DFT results

## moly disilicide (space group I4/mmm), H_i defect, under 1 bar of H2, if no compound forms
RPBE on rescaled r2SCAN geometries results
remark: not checked against measurements
log₁₀ c_eq (dissolved H atoms per host atom, T = 100 °C): -21.2
log₁₀ c_eq (dissolved H atoms per host atom, T = 400 °C): -13.3
log₁₀ c_eq (dissolved H atoms per host atom, T = 800 °C): -9.6